At the PBEsol level, monoclinic As2Ga2Sr (P21/c, #14) shows an enthalpy of formation of -0.61 eV/atom.